When CuIn2Se3Cl [Cm] is calculated with r²SCAN, the min. internuclear distance is 2.374 Å.
When Sn3TeSe3 [P21/m] is calculated with r²SCAN, the min. internuclear distance is 2.735 Å.
When Rb2SrSn2Se4 [C2/m, No. 12] is calculated with HSE, the min. internuclear distance is 2.628 Å.
We ran GGA-PBEsol on Tl5BiSe4 [C2/m, No. 12] and found that its min. internuclear distance is 2.913 Å.
We ran r²SCAN on Ti2CuAl [P21/m, No. 11] and found that its min. internuclear distance is 2.506 Å.
When YSc2N3 [P21/m, No. 11] is calculated with HSE, the min. internuclear distance is 2.208 Å.
When Ru5Rh [C2/m] is calculated with r²SCAN, the min. internuclear distance is 2.625 Å.
We ran GGA-PBEsol on β-SbO2 [C2/c] and found that its min. internuclear distance is 1.990 Å.